DFT results

| crystal | symmetry | method | other spins edge below the valence band top [eV] | other spins edge above the conduction band bottom [eV] |
|---|---|---|---|---|
| Rb2Cu2CrS4 | P42/mcm | r2SCAN | 0.54 | 0.81 |
| Rb$_3$Ce$_2$PuSe$_6$ | C2/m, no. 12 | r²SCAN+rVV10 | 1.59 | 0.79 |
| BaCrWO6 | C2 | r²SCAN+U | 0.78 | 1.46 |
| KEuGe$_2$O$_6$ | C2/c, no. 15 | r2SCAN | 0.64 | 3.37 |
| BaMg$_{30}$CoO$_{32}$ | P4/mmm, no. 123 | r²SCAN+U | 0.50 | 0.62 |
| Li$_4$Ni$_3$Ti$_3$Sn$_2$O$_{16}$ | P1, no. 1 | r²SCAN+U | 0.79 | 1.66 |
| C$_{12}$H$_{11}$Cl$_3$N$_3$Ru | P-1, no. 2 | r²SCAN+rVV10 | 0.31 | 1.11 |
| K$_2$CrSnBr$_6$ | P2$_1$/c, no. 14 | r²SCAN+U+rVV10 | 1.34 | 1.58 |
| B₄CuLi₆O₁₀ | #2 | r²SCAN+U | 0.52 | 2.35 |
| Na3Cr4F12 | R-3 | r²SCAN+U | 5.34 | 1.42 |
| LiAc$_2$MoO$_6$ | P2$_1$/c, no. 14 | r²SCAN+U | 1.92 | 0.44 |
| CeTbSe2S | Cmcm | r²SCAN+rVV10 | 0.61 | 0.12 |
| V(BF$_4$)$_2$ | C2/c, no. 15 | r²SCAN+U | 4.21 | 0.94 |
| V$_6$O$_7$F$_5$ | P1, no. 1 | r²SCAN+U | 2.31 | 1.63 |
| Cs$_2$CeInCl$_6$ | Pmmn, no. 59 | r²SCAN+U | 0.62 | 0.84 |
| C$_4$H$_7$CuNO$_5$ | P2$_1$/c, no. 14 | r²SCAN+rVV10 | 0.04 | 2.63 |